rev-vdW-DF2 run on C on S's site beside C on S's site in the same plane in free-standing monolayer 2H-MoS2 (remark: not checked against measurements) finished: binding energy (positive if they attract) (between neutral defects) = 0.04 eV
r²SCAN+rVV10 run on vacancy–substitutional complex V_S–Co_W in a freestanding 2H-WS₂ sheet (remark: not checked against measurements) finished: binding energy (positive if they attract) (between neutral defects) = 1.68 eV
r²SCAN+rVV10 run on C on B's site beside C on N's site in free-standing monolayer h-BN (remark: not checked against measurements) finished: binding energy (positive if they attract) (between neutral defects) = 4.00 eV
HSE06 run on Nb substitution at Mo paired with a neighbouring H adatom, free-standing 2D 2H-MoSe₂ (remark: the same atoms are lower as another defect; not checked against measurements) finished: binding energy (positive if they attract) (between neutral defects) = 1.38 eV